Simulation summary

We ran r2SCAN ΔSCF on r2SCAN+rVV10 geometries on a C atom (in C6H14O3V; bonded to H, O and 2 C; one of 2 alike) of the adsorbed product of the step O-H* + VO(OiPr)3 → O-VO(OiPr)2* + iPrOH on α-cristobalite SiO2(101) with 4.9 single silanols per nm² (coverage 0.61 per nm²) (remark: not checked against measurements; the product may have lower forms) and found that its core-level C 1s binding-energy shift (relative to C bonded to H, O and 2 C in gaseous VO(OiPr)3) is 0.23 eV, its initial-state part of the C 1s shift (relative to C bonded to H, O and 2 C in gaseous VO(OiPr)3) is 0.76 eV and its final-state (screening) part of the C 1s shift (relative to C bonded to H, O and 2 C in gaseous VO(OiPr)3) is -0.53 eV.
When a C atom (in C8H10ORu; bonded to 3 H and C) of reacted RuCpEt(CO)2 (split into C8H10ORu (on Ru) and CO (on Ru)) on clean Ru(0001) surface (surface coverage 0.99 nm⁻²) is calculated with PBEsol ΔSCF on r2SCAN+rVV10 geometries (remark: not checked against measurements; other products may be lower), the core-level C 1s binding-energy shift (relative to C bonded to 3 H and C in gaseous RuCpEt(CO)2, after adding the adsorbate-free surface's work function) is -0.62 eV.
When a C atom (in C10H14IrO4; bonded to O and 2 C; one of 4 alike) of the adsorbed product of the step Si-H* + Ir(acac)3 → Si-Ir(acac)2* + Hacac on silicon (100) surface in the 2×1 reconstruction with one hydrogen atom bonded to each dimer atom (surface coverage 0.85 nm⁻²) is calculated with HSE06 ΔSCF on r2SCAN+rVV10 geometries (remark: not checked against measurements; the product may have lower forms; less sure, as electrons probably drifted into a level that the hole pulls down), the core-level C 1s binding-energy shift (relative to C bonded to O and 2 C in gaseous Ir(acac)3) is -0.22 eV.
We ran r2SCAN ΔSCF on r2SCAN+rVV10 geometries on a C atom (in C6H18N3Sn; bonded to 3 H and N; one of 6 alike) of reacted Sn(NMe2)4 (split into C6H18N3Sn (on Co and Si) and C2H6N (on Si)) on clean CoSi<sub>2</sub>(111) surface with Si–Co–Si trilayer termination (surface coverage 0.91 nm⁻²) (remark: not checked against measurements; other products may be lower) and found that its C 1s binding energy shift with respect to C bound to 3 H and one N in gas-phase TDMASn after adding the work function of the adsorbate-free surface is -0.11 eV, its initial-state term of the C 1s BE shift against C bonded to 3 H and N in tetrakis(dimethylamido)tin(IV) vapour, after addition of the work function of the surface without the adsorbate is 1.97 eV and its final-state (screening) part of the C 1s shift (relative to C bonded to 3 H and N in gaseous Sn(NMe2)4, after adding the adsorbate-free surface's work function) is -2.08 eV.
When a C atom (in C4H10AlO; bonded to 3 H and C; one of 2 alike) of reacted AlMe2(OiPr) (split into C4H10AlO (on W) and CH3 (on W)) on clean W(110) surface (surface coverage 0.88 nm⁻²) is calculated with r2SCAN ΔSCF on r2SCAN+rVV10 geometries (remark: not checked against measurements; other products may be lower), the core-level C 1s binding-energy shift (relative to C bonded to 3 H and C in gaseous AlMe2(OiPr), after adding the adsorbate-free surface's work function) is -0.60 eV, the initial-state part of the C 1s shift (relative to C bonded to 3 H and C in gaseous AlMe2(OiPr), after adding the adsorbate-free surface's work function) is 1.45 eV and the final-state (screening) part of the C 1s shift (relative to C bonded to 3 H and C in gaseous AlMe2(OiPr), after adding the adsorbate-free surface's work function) is -2.05 eV.
We ran RPBE ΔSCF on r2SCAN+rVV10 geometries on a C atom (bonded to 3 C and Ru; one of 2 alike) of intact adsorbed Ru(EtCp)2 on bare Mo(110) (coverage 0.89 per nm²) (remark: not checked against measurements; partly dissociated, with a bond stretched by over 18%) and found that its core-level C 1s binding-energy shift (relative to C bonded to 3 C and Ru in gaseous Ru(EtCp)2, after adding the adsorbate-free surface's work function) is -1.02 eV.
We ran HSE06 ΔSCF on r2SCAN+rVV10 geometries on a C atom (in C10H14InO4; bonded to H and 2 C; one of 2 alike) of the adsorbed product of the step O-H* + In(acac)3 → O-In(acac)2* + Hacac on OH-terminated amorphous InGaZnO<sub>4</sub> (6.9 OH nm⁻²) (surface coverage 0.86 nm⁻²) (remark: not checked against measurements; one small patch, and a learned potential made the glass; the surface is metastable, as it has a lower form; the product may have lower forms) and found that its core-level C 1s binding-energy shift (relative to C bonded to H and 2 C in gaseous In(acac)3) is -0.54 eV.
We ran RPBE ΔSCF on r2SCAN+rVV10 geometries on a C atom (in C9H24HfN3; bonded to 3 H and N; one of 3 alike) of the adsorbed product of the step Hf(NEtMe)4 → Hf(NEtMe)3* + NEtMe* on pristine TiN(100) (surface coverage 0.86 nm⁻²) (remark: not checked against measurements; the product may have lower forms; the hole is probably overscreened in this small cell) and found that its core-level C 1s binding-energy shift (relative to C bonded to 3 H and N in gaseous Hf(NEtMe)4, after adding the adsorbate-free surface's work function) is -1.42 eV.
We ran PBEsol ΔSCF on r2SCAN+rVV10 geometries on a C atom (in a molecule with no bond to the surface; bonded to 3 H and O) of intact adsorbed MeOH on hydroxyl-terminated α-Al<sub>2</sub>O<sub>3</sub>(0001) at a bridging OH coverage of 15.3 nm⁻² (surface coverage 0.73 nm⁻²) (remark: not checked against measurements) and found that its C 1s BE shift referenced to C with 3 H and one O as bonded neighbours in methanol vapour is -1.49 eV.
When a C atom (bonded to H and 2 C, and to Rh of the surface) of intact adsorbed acetylacetone (enol) on clean Rh(111) surface (surface coverage 1.01 nm⁻²) is calculated with r2SCAN ΔSCF on r2SCAN+rVV10 geometries (remark: not checked against measurements), the core-level C 1s binding-energy shift (relative to C bonded to H and 2 C in gaseous Hacac, after adding the adsorbate-free surface's work function) is -0.83 eV, the initial-state part of the C 1s shift (relative to C bonded to H and 2 C in gaseous Hacac, after adding the adsorbate-free surface's work function) is 2.11 eV and the final-state (screening) part of the C 1s shift (relative to C bonded to H and 2 C in gaseous Hacac, after adding the adsorbate-free surface's work function) is -2.94 eV.
When the B-C pair (B<sub>Si</sub>–C<sub>i</sub>) in 4H-silicon carbide (4H polytype, charge -1, on the Si site with 4 C at 1.88 to 1.89 Å, atom: C with 1 B at 1.57 Å and 3 Si at 1.83 to 1.93 Å, 1.6 Å from the defect) is calculated with HSE06 ΔSCF on r2SCAN geometries (remark: such values missed their lab check), the C 1s core-level shift relative to the same site in the perfect crystal is -0.78 eV and the C 1s core-level shift with respect to the site-averaged pristine bulk value is -0.75 eV.
When a C atom (bonded to 2 H, N and C) of intact adsorbed BuNH2 on OH-terminated m-HfO<sub>2</sub>(-111) (terminal OH: 2.3 nm⁻², bridging OH: 2.3 nm⁻²) (surface coverage 0.76 nm⁻²) is calculated with HSE06 ΔSCF on r2SCAN+rVV10 geometries (remark: not checked against measurements), the core-level C 1s binding-energy shift (relative to C bonded to 2 H, N and C in gaseous BuNH2) is -0.19 eV.
When a C atom (bonded to 3 H and C; C-C 1.52 Å; 2.9 Å above the adsorbate-free surface's top heavy atom) of intact adsorbed AlEt3 on clean Ir(111) surface (surface coverage 0.98 nm⁻²) is calculated with r2SCAN ΔSCF on r2SCAN+rVV10 geometries (remark: not checked against measurements; partly dissociated, with a bond stretched by over 18%), the core-level C 1s binding-energy shift (relative to C bonded to 3 H and C in gaseous AlEt3, after adding the adsorbate-free surface's work function) is -0.76 eV, the initial-state part of the C 1s shift (relative to C bonded to 3 H and C in gaseous AlEt3, after adding the adsorbate-free surface's work function) is 1.63 eV and the final-state (screening) part of the C 1s shift (relative to C bonded to 3 H and C in gaseous AlEt3, after adding the adsorbate-free surface's work function) is -2.39 eV.
When a C atom (bonded to H and 2 C, and to N of the surface; C-C 1.55 to 1.57 Å, C-surface N 1.49 Å) of intact adsorbed aniline on pristine (0001) facet of β-phase Si<sub>3</sub>N<sub>4</sub> (surface coverage 0.67 nm⁻²) is calculated with PBEsol ΔSCF on r2SCAN+rVV10 geometries (remark: not checked against measurements; the surface is metastable, as it has a lower form), the core-level C 1s binding-energy shift (relative to C bonded to H and 2 C in gaseous aniline, 1.39 and 1.39 Å from its heavy neighbours) is 2.02 eV.
When a C atom (bonded to 2 H, C and Al; one of 2 alike) of intact adsorbed AlEt3 on clean (010) face of orthorhombic NiSi (Pnma, shortest axis b) (surface coverage 0.89 nm⁻²) is calculated with PBEsol ΔSCF on r2SCAN+rVV10 geometries (remark: not checked against measurements; the thin slab distorts; the surface is metastable, as it has a lower form; at best metastable, as a reacted form is lower), the core-level C 1s binding-energy shift (relative to C bonded to 2 H, C and Al in gaseous AlEt3, after adding the adsorbate-free surface's work function) is -1.56 eV.
When the N-Si pair (N<sub>C</sub>–Si<sub>C</sub>) in cubic diamond (carbon) (charge -1, atom: C with 3 C at 1.52 to 1.53 Å and 1 Si at 1.81 Å, 1.8 Å from the defect) is calculated with r2SCAN ΔSCF (remark: such values missed their lab check), the binding-energy shift of the C 1s photoemission peak from its position in the defect-free material is -2.23 eV, the initial-state contribution to the C 1s core-level shift relative to the perfect crystal is -2.26 eV and the screening contribution to the C 1s binding-energy shift with respect to the pristine crystal is 0.03 eV.
We ran PBEsol ΔSCF on r2SCAN+rVV10 geometries on a C atom (bonded to H and 2 C; one of 4 alike) of intact adsorbed MgCp2 on pristine NiAl(110) (surface coverage 1.08 nm⁻²) (remark: not checked against measurements; partly dissociated, with a bond stretched by over 18%) and found that its core-level C 1s binding-energy shift (relative to C bonded to H, 2 C and Mg in gaseous MgCp2, after adding the adsorbate-free surface's work function) is -1.28 eV.
When a C atom (bonded to 3 H and N; one of 6 alike) of intact adsorbed HfCp(NMe2)3 on distorted, bare (100) slab of cubic TaN (surface coverage 0.65 nm⁻²) is calculated with PBEsol ΔSCF on r2SCAN+rVV10 geometries (remark: not checked against measurements; the thin slab distorts; the surface is metastable, as it has a lower form; the slab is probably too thin, so it may be 0.4 eV off; a bond of the surface opens), the C 1s XPS chemical shift vs. gas-phase Hf(C5H5)[N(CH3)2]3 (C bonded to 3 H and N) after adding the surface's pre-adsorption work function is -1.25 eV.
When the C-vacancy pair (C<sub>O</sub>–V<sub>O</sub>) in ordered Hf<sub>0.5</sub>Zr<sub>0.5</sub>O<sub>2</sub> (Pc) (polar orthorhombic phase, Hf and Zr in alternate (001) planes, charge 0, on the O site with 2 Zr at 2.03 to 2.16 Å and 1 Hf at 2.13 Å and the O site with 2 Zr at 2.04 to 2.16 Å and 1 Hf at 2.13 Å, atom: C with 2 Zr at 2.11 to 2.18 Å, 2 Hf at 2.20 to 2.32 Å and 2 O at 2.63 to 2.67 Å, part of the defect) is calculated with PBEsol ΔSCF on r2SCAN geometries (remark: such values missed their lab check), the C 1s core-level shift with respect to C_O in the -2 charge state is 1.06 eV.
When a C atom (in CH3; bonded to 3 H, and to 3 Co of the surface) of reacted AlMe2Cl (split into CH3Al (on Co), CH3 (on Co) and Cl (on Co)) on bare Co(0001) (coverage 1.19 per nm²) is calculated with PBEsol ΔSCF on r2SCAN+rVV10 geometries (remark: not checked against measurements; other products may be lower), the vacuum-referenced C 1s BE shift (adsorbate-free substrate's work function added) from the vapor-phase Me2AlCl value for C with bonds to 3 H and Al is -0.96 eV.
We ran r2SCAN ΔSCF on r2SCAN+rVV10 geometries on a C atom (in C8H12Pt; bonded to 3 C) of reacted Pt(MeCp)Me3 (split into C8H12Pt (on Al and Ru), CH3 (on Al and Ru) and H (on Ru)) on pristine RuAl(110) (surface coverage 1.00 nm⁻²) (remark: not checked against measurements; other products may be lower) and found that its core-level C 1s binding-energy shift (relative to C bonded to 3 C and Pt in gaseous Pt(MeCp)Me3, after adding the adsorbate-free surface's work function) is -1.87 eV, its initial-state part of the C 1s shift (relative to C bonded to 3 C and Pt in gaseous Pt(MeCp)Me3, after adding the adsorbate-free surface's work function) is 0.35 eV and its final-state (screening) part of the C 1s shift (relative to C bonded to 3 C and Pt in gaseous Pt(MeCp)Me3, after adding the adsorbate-free surface's work function) is -2.22 eV.
We ran HSE06 ΔSCF on r2SCAN+rVV10 geometries on a C atom (in C2H6Ga; bonded to 3 H and Ga; one of 2 alike) of reacted GaMe3 (split into C2H6Ga (on P) and CH3 (on In)) on pristine InP(110) (surface coverage 0.68 nm⁻²) (remark: not checked against measurements; other products may be lower) and found that its E<sub>B</sub>(C 1s) − E<sub>B</sub>(C 1s, C bonded to 3 H and Ga in gas-phase GaMe3) is -0.74 eV.
We ran PBEsol ΔSCF on r2SCAN+rVV10 geometries on a C atom (in C5HF6O2; bonded to H and 2 C, and to Ga of the surface) of reacted hexafluoroacetylacetone (enol) (split into C5HF6O2 (on Ga and O) and H (on O)) on pristine (010) facet of β-phase Ga<sub>2</sub>O<sub>3</sub> (surface coverage 0.73 nm⁻²) (remark: not checked against measurements; the surface is metastable, as it has a lower form; other products may be lower) and found that its C 1s BE shift from C bonded to H and 2 C in Hhfac vapor is -1.30 eV.